Simulation summary

Compound; Symmetry; Case; Method; Result
ramsdellite TiO2; Pnma; Ag substituting for Ti, 1/8 substitution; DFT-r2SCAN; "net spin magnetic moment per cell 1 Bohr magnetons; largest on-site spin moment 0.318 Bohr magnetons"
theta-Al2O3; C2/m; Mo substituting for Al (6-fold site), 1 in 12; DFT-PBEsol; net spin magnetic moment per cell 3 Bohr magnetons
MnP-type PtSi; -; Na substituting for Si, 1/16 substitution; DFT-r2SCAN; "lattice parameter a 5.622 Å; lattice parameter b 3.605 Å; cell length c 5.994 Å; average bond length at the dopant site (8 nearest neighbors) 2.751 Å; change in cell volume per atom 0.757 %"
Cu6ScSi2; P4/mmm; -; SOGGA; DOS within ~0.4 eV of E_F 0.347 states/eV per atom